1. tetragonal Os2Al3 [I4/mmm], freestanding 0.67 nm (101) film, atomic layers: 11, termination: Al on both faces, as-cut spacing to next Al layer: 0.59 Å, temperature: 300 K, transport direction: [010]: PBEsol + non-self-consistent spin-orbit coupling on rescaled r2SCAN geometries (remark: not checked against measurements) ballistic-limit G/W 5.20 G₀/nm, Sharvin conductance per unit area 0.604 ×10¹⁵ S/m², (G_bal/A)/(G_bal/A)_bulk 1.07, conductivity ratio σ/σ_bulk assuming equal, constant relaxation times 0.680
2. 2H-molybdenum diselenide, chromium interstitial defect, using elemental reference phases for the atomic chemical potentials: r2SCAN+rVV10 with HSE06 band edges (remark: a lower state may be missing; not checked against measurements) defect formation energy with EF halfway between the VBM and CBM 1.48 eV, equilibrium charge state for a mid-gap Fermi level 1 e
3. hydroxylated cubic bixbyite Y2O3(111) (3.1 bridging OH/nm²), Si atom (in SiH3; bonded to 3 H, and to O of the surface) of the adsorbed product of the step O-H* + SiH3(NiPr2) → O-SiH3* + HNiPr2, coverage = 0.52/nm2: HSE06 ΔSCF on r2SCAN+rVV10 geometries (remark: its lab check passed, but had no case like this; the product may have lower forms) Si 2p3/2 core-level binding energy (CLBE, from the surface's pre-adsorption vacuum level, aligned to one measured peak) 105.63 eV
4. polar Pca2₁ phase of Hf0.5Zr0.5O2 with 6.25 cat.% Mg and 6.25 cat.% W, fully relaxed at zero stress, one Hf14Zr14Mg2W2O64 special quasirandom structure, uniform switching path that exchanges the polar and spacer layers: r2SCAN+rVV10 (remark: not checked against measurements; another path to the same state is lower) ferroelectric switching barrier 69.8 meV per formula unit
5. monoclinic hafnium oxide, niobium-lanthanum pair (Nb_Hf–La_Hf), charge +2, spin 1, about C1 symmetry, nucleus: O with 3 Hf at 2.13 to 2.29 Å and 1 O at 2.36 Å, with the most spin: HSE06 principal component of A(¹⁷O) with the smallest absolute value 37.7 MHz, ¹⁷O HFC principal value Aii (second largest in magnitude) 38.0 MHz, ¹⁷O principal hyperfine coupling constant (largest in magnitude) -143 MHz, core-polarization contribution to the ¹⁷O isotropic hyperfine coupling constant 51.3 MHz
6. trigonal divanadium nitride [P-31m], Li in solid solution, chemical-potential range limited by precipitation of the pure elements or by vacancies forming spontaneously, without other compounds as competing phases: r2SCAN (remark: this method missed its lab check; this route is in doubt) equilibrium activation energy Q for diffusion via V vacancies in the V-rich limit, measured from its lowest-energy site 5.21 eV, activation energy for V-vacancy-mediated diffusion at equilibrium under N-rich conditions, referenced to the most stable site 3.57 eV
7. a-SiO2 at a surface coverage of 4.1 OH/nm², reaction (O)2ZrCl2* + H2O → (O)2ZrCl(OH)* + HCl (co-reactant's ligand exchange; following O-H* + ZrCl4 → O-ZrCl3* + HCl and then O-H* + O-ZrCl3* → (O)2ZrCl2* + HCl; the grafted Zr is bonded to two O and one OH of the surface), calculated in a cell of 1.45 square nanometers: r2SCAN+rVV10 (remark: not checked against measurements; includes a rearrangement of the surface; one patch of a glass that a learned potential made) E_ads before reaction (negative = bound) -1.10 eV
8. clean (10-10)-oriented AlN surface, C atom (bonded to 3 H and C; 2.4 Å above the adsorbate-free surface's top heavy atom; one of 2 alike) of intact adsorbed AlEt3, coverage = 1.08/nm2: r2SCAN+rVV10 (remark: partly dissociated, with a bond stretched by over 18%; at best metastable, as a reacted form is lower) shortest C–H bond length 1.09 Å, longest C–H bond length 1.11 Å, bond length d(C-C) 1.54 Å
9. reaction chd* → cyclo[CH2CHCHCHCHCH]* + H* on Ru(0001) precovered with 1.9 (MeCp) per nm², 1.59 nm² cell, chd: 1,3-cyclohexadiene: RPBE//rev-vdW-DF2 (remark: any barrier to entering the layer is left out) transition-state energy relative to the gas-phase reactant 0.21 eV
10. glassy WO3, reaction W-O + H2O → W-OH + H-O of one molecule with one W-O bond, at one typical 1.83 Å bond of the attacked WO6 unit, leaving O shared by 2 W with a bond angle of 112°, transition-state values: r2SCAN+rVV10 (remark: a learned potential made the glass; its cells are open ones, with large voids; the attacked bond doesn't fully break) QTAIM charge of the attacked W center 2.99 e, net atomic charge of the leaving O from Bader analysis -1.20 e, AIM charge on the oxygen atom from the reactant molecule -1.20 e, net Bader charge on the transferring H 0.66 e
11. t-phase Hf0.5Zr0.5O2 (P42/nmc) doped with 12.5% Y (cation-site basis) and 6.25% F (anion-site basis), fully relaxed, single Hf14Zr14Y4O60F4 SQS: HSE06 (remark: not checked against measurements; the tetragonal cell is distorted, and is tetragonal only on average) theoretical energy gap (counting any defect levels) 5.72 eV
12. the aqueous cleavage of the Si-N bond of Si(NH2)2(OH)-NHSiH3 (a cluster model of silicon nitride) by HF, 1 further explicit water, etchant at 1 mol/L, associative path: r2SCAN-D4/SMD//B3LYP-D4 (remark: this method missed its lab check) G(reactant complex) − G(separated reactants) at 25 °C -6.4 kJ/mol, Gibbs energy of activation Δ‡G for TS1 measured from the isolated reactants (formation of the Si-F bond, 25 °C) 9.3 kJ/mol, Gibbs free energy of the first intermediate (adduct) relative to the separated reactants at 25 °C -61.3 kJ/mol, G_rel of the 2nd TS (2 H transfers, T = 25 °C, zero at isolated reactants) 2.9 kJ/mol, relative free energy at 25 °C of the adduct formed as the second intermediate, with the sum of the isolated reactants set to zero -12.3 kJ/mol, G_rel of the 3rd TS (Si-N bond-breaking step, T = 25 °C, zero at isolated reactants) -4.2 kJ/mol
13. diamond (carbon), substitutional gallium impurity, net charge +1, S = 1 spin state, roughly trigonal (C_3v): r2SCAN on HSE06 geometries (remark: such values missed their lab check; probably depends on the cell's size; not corrected for spin contamination) ZFS parameter D (spin-spin only) 1005 MHz, magnitude of the zero-field splitting parameter E (spin-spin contribution only) 0.00 MHz
14. Al(CH3)2* on Al/Ni-terminated NiAl(110) with 3.0 EtCp/nm², 1.64 nm² of surface per periodic cell: RPBE//rev-vdW-DF2 (remark: the same calculation in rev-vdW-DF2 missed its lab check on clean surfaces; the clean surface's cell may differ in width) change in E_ads with respect to the pristine surface (positive = less strongly bound) 0.74 eV
15. adsorbate-free β-Si3N4(10-10), surface N atom (bonded to 2 Si, and to Zn of the adsorbate; level with the adsorbate-free surface's top heavy atom; one of 2 alike) beside intact adsorbed ZnEt2, coverage = 0.76/nm2: PBEsol ΔSCF on r2SCAN+rVV10 geometries (remark: its lab check passed, but had no case like this; at best metastable, as a reacted form is lower) N 1s core-level binding energy (CLBE, from the surface's pre-adsorption vacuum level, aligned to one measured peak) 401.72 eV, EB(N 1s) − EB(substrate N 1s) -1.94 eV
16. chlorine interstitial in low-density a-InGaZnO4 with a density of 5.24 g cm⁻³: HISS (remark: a learned potential made the glass; not checked against measurements; a lower hop is often missed; one hop doesn't show how mobile it is) σ over sites of the minimum single-hop migration barrier, Cl at q = -1 0.42 eV